Ga₂O₇SiSr₂ (space group P2₁) was studied in r2SCAN shifted to the HSE06 gap, where its absorption threshold for vertical transitions at α = 1 μm⁻¹ equals 5.51 eV, its calculated blueshift of the absorption onset from the bandgap equals 0.23 eV, its absorption threshold for vertical transitions at α = 10 μm⁻¹ equals 6.33 eV, its direct-transition absorption coefficient α(589 nm) equals 0.00 per μm and its ideal solar cell efficiency for a 0.5 μm thick absorber with direct absorption only equals 0.0 %.

Cl₆In₂LiNp (space group C2/m) was studied in r2SCAN+rVV10 shifted to the HSE06 gap, where its absorption threshold for vertical transitions at α = 1 μm⁻¹ equals 3.25 eV, its calculated blueshift of the absorption onset from the bandgap equals 0.35 eV, its absorption threshold for vertical transitions at α = 10 μm⁻¹ equals 4.55 eV, its direct-transition absorption coefficient α(589 nm) equals 0.00 per μm and its ideal solar cell efficiency for a 0.5 μm thick absorber with direct absorption only equals 2.4 %.

Within r2SCAN+rVV10 shifted to the HSE06 gap, O₃PbTi (space group C2/m) is found to have an absorption threshold for vertical transitions at α = 1 μm⁻¹ of 3.83 eV, a calculated blueshift of the absorption onset from the bandgap of 0.38 eV, an absorption threshold for vertical transitions at α = 10 μm⁻¹ of 4.34 eV, a direct-transition absorption coefficient α(589 nm) of 0.00 per μm and an ideal solar cell efficiency for a 0.5 μm thick absorber with direct absorption only of 0.2 %.

Within r2SCAN+rVV10 shifted to the HSE06 gap, Li2Nb4O11 (space group C2/m) is found to have an absorption threshold for vertical transitions at α = 1 μm⁻¹ of 4.30 eV, a calculated blueshift of the absorption onset from the bandgap of 0.17 eV, an absorption threshold for vertical transitions at α = 10 μm⁻¹ of 4.94 eV, a direct-transition absorption coefficient α(589 nm) of 0.00 per μm and an ideal solar cell efficiency for a 0.5 μm thick absorber with direct absorption only of 0.0 %.

Within r2SCAN+rVV10 shifted to the HSE06 gap, Y3SeBr7 (space group P3m1) is found to have an absorption threshold for vertical transitions at α = 1 μm⁻¹ of 4.23 eV, a calculated blueshift of the absorption onset from the bandgap of 0.21 eV, an absorption threshold for vertical transitions at α = 10 μm⁻¹ of 4.37 eV, a direct-transition absorption coefficient α(589 nm) of 0.00 per μm and an ideal solar cell efficiency for a 0.5 μm thick absorber with direct absorption only of 0.0 %.

NaO₅SiU (space group C2/c) was studied in r2SCAN+U shifted to the HSE06 gap, where its absorption threshold for vertical transitions at α = 1 μm⁻¹ equals 5.12 eV, its calculated blueshift of the absorption onset from the bandgap equals 1.14 eV, its absorption threshold for vertical transitions at α = 10 μm⁻¹ equals 5.35 eV, its direct-transition absorption coefficient α(589 nm) equals 0.00 per μm and its ideal solar cell efficiency for a 0.5 μm thick absorber with direct absorption only equals 0.0 %.

Dy₄GaS₉Sb (space group Aea2) was studied in r2SCAN shifted to the HSE06 gap (remark: 4f levels left out), where its absorption threshold for vertical transitions at α = 1 μm⁻¹ equals 3.20 eV, its calculated blueshift of the absorption onset from the bandgap equals 0.06 eV, its absorption threshold for vertical transitions at α = 10 μm⁻¹ equals 3.38 eV, its direct-transition absorption coefficient α(589 nm) equals 0.00 per μm and its ideal solar cell efficiency for a 0.5 μm thick absorber with direct absorption only equals 2.8 %.

C₁₁H₁₂O₅ (space group P1) was studied in r2SCAN+rVV10 shifted to the HSE06 gap, where its absorption threshold for vertical transitions at α = 1 μm⁻¹ equals 4.60 eV, its calculated blueshift of the absorption onset from the bandgap equals 0.01 eV, its absorption threshold for vertical transitions at α = 10 μm⁻¹ equals 4.87 eV, its direct-transition absorption coefficient α(589 nm) equals 0.00 per μm and its ideal solar cell efficiency for a 0.5 μm thick absorber with direct absorption only equals 0.0 %.

Cl₅CuRbY (space group C2/c) was studied in r2SCAN+rVV10 shifted to the HSE06 gap, where its absorption threshold for vertical transitions at α = 1 μm⁻¹ equals 3.99 eV, its calculated blueshift of the absorption onset from the bandgap equals 0.08 eV, its absorption threshold for vertical transitions at α = 10 μm⁻¹ equals 4.42 eV, its direct-transition absorption coefficient α(589 nm) equals 0.00 per μm and its ideal solar cell efficiency for a 0.5 μm thick absorber with direct absorption only equals 0.0 %.

Within r2SCAN shifted to the HSE06 gap, scheelite-type LuVO4 (space group I41/a) is found to have an absorption threshold for vertical transitions at α = 1 μm⁻¹ of 4.40 eV, a calculated blueshift of the absorption onset from the bandgap of 0.22 eV, an absorption threshold for vertical transitions at α = 10 μm⁻¹ of 4.73 eV, a direct-transition absorption coefficient α(589 nm) of 0.00 per μm and an ideal solar cell efficiency for a 0.5 μm thick absorber with direct absorption only of 0.0 %.

Within r2SCAN+U shifted to the HSE06 gap, Na₃O₆Sr₂U (space group C2/m) is found to have an absorption threshold for vertical transitions at α = 1 μm⁻¹ of 4.21 eV, a calculated blueshift of the absorption onset from the bandgap of 0.23 eV, an absorption threshold for vertical transitions at α = 10 μm⁻¹ of 5.82 eV, a direct-transition absorption coefficient α(589 nm) of 0.00 per μm and an ideal solar cell efficiency for a 0.5 μm thick absorber with direct absorption only of 0.0 %.

Within r2SCAN+rVV10 shifted to the HSE06 gap, C₆H₄AgN₃O₃ (space group P2₁/c) is found to have an absorption threshold for vertical transitions at α = 1 μm⁻¹ of 3.72 eV, a calculated blueshift of the absorption onset from the bandgap of 0.03 eV, an absorption threshold for vertical transitions at α = 10 μm⁻¹ of 4.57 eV, a direct-transition absorption coefficient α(589 nm) of 0.00 per μm and an ideal solar cell efficiency for a 0.5 μm thick absorber with direct absorption only of 0.5 %.

O₇Sr₂Ta₂ (space group Cmcm) was studied in r2SCAN shifted to the HSE06 gap, where its absorption threshold for vertical transitions at α = 1 μm⁻¹ equals 5.15 eV, its calculated blueshift of the absorption onset from the bandgap equals 0.68 eV, its absorption threshold for vertical transitions at α = 10 μm⁻¹ equals 5.50 eV, its direct-transition absorption coefficient α(589 nm) equals 0.00 per μm and its ideal solar cell efficiency for a 0.5 μm thick absorber with direct absorption only equals 0.0 %.

AlI₃O₉ (space group P6₃) was studied in r2SCAN shifted to the HSE06 gap, where its absorption threshold for vertical transitions at α = 1 μm⁻¹ equals 5.06 eV, its calculated blueshift of the absorption onset from the bandgap equals 0.12 eV, its absorption threshold for vertical transitions at α = 10 μm⁻¹ equals 5.19 eV, its direct-transition absorption coefficient α(589 nm) equals 0.00 per μm and its ideal solar cell efficiency for a 0.5 μm thick absorber with direct absorption only equals 0.0 %.

Within r2SCAN shifted to the HSE06 gap, Ca₃NaO₆Ru (space group R3̄c) is found to have an absorption threshold for vertical transitions at α = 1 μm⁻¹ of 2.86 eV, a calculated blueshift of the absorption onset from the bandgap of 0.03 eV, an absorption threshold for vertical transitions at α = 10 μm⁻¹ of 2.99 eV, a direct-transition absorption coefficient α(589 nm) of 0.00 per μm and an ideal solar cell efficiency for a 0.5 μm thick absorber with direct absorption only of 5.7 %.

Within r2SCAN shifted to the HSE06 gap, CuGaO₈S₂ (space group C2/m) is found to have an absorption threshold for vertical transitions at α = 1 μm⁻¹ of 4.33 eV, a calculated blueshift of the absorption onset from the bandgap of 0.58 eV, an absorption threshold for vertical transitions at α = 10 μm⁻¹ of 7.32 eV, a direct-transition absorption coefficient α(589 nm) of 0.00 per μm and an ideal solar cell efficiency for a 0.5 μm thick absorber with direct absorption only of 0.0 %.

Within r2SCAN shifted to the HSE06 gap, TlInSiF6 (space group P3m1) is found to have an absorption threshold for vertical transitions at α = 1 μm⁻¹ of 5.04 eV, a calculated blueshift of the absorption onset from the bandgap of 0.05 eV, an absorption threshold for vertical transitions at α = 10 μm⁻¹ of 5.15 eV, a direct-transition absorption coefficient α(589 nm) of 0.00 per μm and an ideal solar cell efficiency for a 0.5 μm thick absorber with direct absorption only of 0.0 %.

Within r2SCAN+U shifted to the HSE06 gap, Cl₃KMn (space group Pnma) is found to have an absorption threshold for vertical transitions at α = 1 μm⁻¹ of 5.75 eV, a calculated blueshift of the absorption onset from the bandgap of 0.88 eV, an absorption threshold for vertical transitions at α = 10 μm⁻¹ of 6.46 eV, a direct-transition absorption coefficient α(589 nm) of 0.00 per μm and an ideal solar cell efficiency for a 0.5 μm thick absorber with direct absorption only of 0.0 %.

Within r2SCAN shifted to the HSE06 gap, Na2AgCuF8 (space group P-1) is found to have an absorption threshold for vertical transitions at α = 1 μm⁻¹ of 3.68 eV, a calculated blueshift of the absorption onset from the bandgap of 0.18 eV, an absorption threshold for vertical transitions at α = 10 μm⁻¹ of 5.04 eV, a direct-transition absorption coefficient α(589 nm) of 0.00 per μm and an ideal solar cell efficiency for a 0.5 μm thick absorber with direct absorption only of 0.6 %.

O₉Se₃Y₂ (space group P6₃/m) was studied in r2SCAN shifted to the HSE06 gap, where its absorption threshold for vertical transitions at α = 1 μm⁻¹ equals 6.36 eV, its calculated blueshift of the absorption onset from the bandgap equals 0.14 eV, its absorption threshold for vertical transitions at α = 10 μm⁻¹ equals 6.53 eV, its direct-transition absorption coefficient α(589 nm) equals 0.00 per μm and its ideal solar cell efficiency for a 0.5 μm thick absorber with direct absorption only equals 0.0 %.

Within r2SCAN shifted to the HSE06 gap, KVO₂(SeO₄)·H₂O (space group P2₁/c) is found to have an absorption threshold for vertical transitions at α = 1 μm⁻¹ of 4.68 eV, a calculated blueshift of the absorption onset from the bandgap of 0.19 eV, an absorption threshold for vertical transitions at α = 10 μm⁻¹ of 5.30 eV, a direct-transition absorption coefficient α(589 nm) of 0.00 per μm and an ideal solar cell efficiency for a 0.5 μm thick absorber with direct absorption only of 0.0 %.

Fe₆GdO₃₄P₈Rb₇ (space group P1̄) was studied in r2SCAN+U shifted to the HSE06 gap, where its absorption threshold for vertical transitions at α = 1 μm⁻¹ equals 3.82 eV, its calculated blueshift of the absorption onset from the bandgap equals 0.11 eV, its absorption threshold for vertical transitions at α = 10 μm⁻¹ equals 3.98 eV, its direct-transition absorption coefficient α(589 nm) equals 0.00 per μm and its ideal solar cell efficiency for a 0.5 μm thick absorber with direct absorption only equals 0.2 %.

NdRbSe₄Si (space group P2₁/m) was studied in r2SCAN+rVV10 shifted to the HSE06 gap (remark: 4f levels left out), where its absorption threshold for vertical transitions at α = 1 μm⁻¹ equals 3.29 eV, its calculated blueshift of the absorption onset from the bandgap equals 0.55 eV, its absorption threshold for vertical transitions at α = 10 μm⁻¹ equals 3.58 eV, its direct-transition absorption coefficient α(589 nm) equals 0.00 per μm and its ideal solar cell efficiency for a 0.5 μm thick absorber with direct absorption only equals 2.6 %.

Within r2SCAN shifted to the HSE06 gap, Cr₂K₂O₇ (space group C2/c) is found to have an absorption threshold for vertical transitions at α = 1 μm⁻¹ of 4.25 eV, a calculated blueshift of the absorption onset from the bandgap of 0.02 eV, an absorption threshold for vertical transitions at α = 10 μm⁻¹ of 4.34 eV, a direct-transition absorption coefficient α(589 nm) of 0.00 per μm and an ideal solar cell efficiency for a 0.5 μm thick absorber with direct absorption only of 0.0 %.